DFT results

compound	symmetry	method	volume [Å³/atom]
Zr$_2$TaTe$_6$	#12	r2SCAN+rVV10	30
Ba$_3$ScRu$_2$O$_9$	#164	r2SCAN	13